Calculated properties

* C8H18Br4Si2 (P-1): r²SCAN+rVV10 shifted to the HSE06 gap refractive index at 589 nm at 44° to the c axis 1.72, refractive index at 589 nm for light polarized at 37° to b 1.75, refractive index (589 nm, nearly ⊥ bc plane) 1.80
* rhombohedral Na₃TlF₆ (R3̄, no. 148): r²SCAN shifted to the HSE06 gap no(589 nm) 1.43, refractive index n in the crystallographic c direction at λ = 589 nm 1.47
* monoclinic C₁₆H₁₆BrNO₄ (Cc, no. 9): r²SCAN+rVV10 shifted to the HSE06 gap RI at 589 nm (vibration direction 10° from a) 1.63, refractive index at 589 nm at 31° to the c axis 1.85, refractive index at 589 nm for light polarized along b 1.96
* K3MnO3 (P21/c): r²SCAN+U shifted to the HSE06 gap RI at 589 nm (vibration direction 41° from a) 1.69, refractive index at 589 nm for light polarized along b 1.83, refractive index at 589 nm at 47° to the c axis 1.87